Li2AgCd (space group F-43m) was studied in r2SCAN+D3(BJ), where its density of states within about 0.2 eV of the Fermi level equals 0.345 states/eV per atom and its mean Fermi velocity equals 9.772 10⁵ m/s.

A (0001) slab of hcp lithium (5.1 Å slab) was studied in RPBE, where its density of states within about 0.2 eV of the Fermi level equals 0.520 states/eV per atom.

Within r2SCAN, a (010) slab of HfN3TiV (space group #44) (4.4 Å slab) is found to have a density of states within about 0.2 eV of the Fermi level of 0.367 states/eV per atom and a spin polarisation near the Fermi level of -41.08 %.

A (010) slab of MoW4 (space group #69) (9.0 Å slab) was studied in PBE, where its density of states within about 0.2 eV of the Fermi level equals 0.811 states/eV per atom.

A (11-20) slab of Al4Ti (space group #166) (7.3 Å slab) was studied in PBEsol (remark: doubtful), where its density of states within about 0.2 eV of the Fermi level equals 0.597 states/eV per atom.

Within r2SCAN, the (110) surface of Heusler TiFe2Sn (space group Fm-3m) (6.3 Å film) (remark: doubtful) is found to have a density of states within about 0.2 eV of the Fermi level of 1.085 states/eV per atom.

Within r2SCAN, Hf2Zr2N3 (space group R3m) is found to have a density of states within about 0.2 eV of the Fermi level of 0.635 states/eV per atom.

La2PI2 (space group P-3m1) was studied in PBE+D3(BJ), where its density of states within about 0.2 eV of the Fermi level equals 0.363 states/eV per atom.

Within SCC-DFTB (tight binding), the (100) surface of Ag (space group C2/m) (8.8 Å film) is found to have a density of states within about 0.2 eV of the Fermi level of 0.375 states/eV per atom.

Within PBE, the (110) surface of NiAgCu2Al2 (space group P4mm) (8.6 Å film) (remark: doubtful) is found to have a density of states within about 0.2 eV of the Fermi level of 0.347 states/eV per atom.

A (110) slab of D03 Fe3Ga (space group #225) (4.0 Å slab) was studied in LDA, where its density of states within about 0.2 eV of the Fermi level equals 1.019 states/eV per atom, its spin polarisation near the Fermi level equals -50.11 % and its largest spin moment on one atom equals 2.797 μB.

A (10-11) slab of tetratin triphosphide (space group #166) (6.9 Å slab) was studied in PBE+D3 (remark: doubtful), where its density of states within about 0.2 eV of the Fermi level equals 0.327 states/eV per atom.

Within LDA, a (111) slab of body-centered cubic niobium (8.6 Å slab) is found to have a density of states within about 0.2 eV of the Fermi level of 1.272 states/eV per atom.

Within RPBE, a (11-20) slab of C2CrTi (space group #166) (5.9 Å slab) (remark: doubtful) is found to have a density of states within about 0.2 eV of the Fermi level of 0.578 states/eV per atom.

Within PBE, a (001) film of RhGe (about 10 Å thick) is found to have a density of states within about 0.2 eV of the Fermi level of 0.558 states/eV per atom.

A (0001) thin film of Cu3Sn (ca. 9 Å thick, outermost tin exchanged for gallium) was studied in PBEsol (remark: doubtful), where its density of states within about 0.2 eV of the Fermi level equals 0.459 states/eV per atom.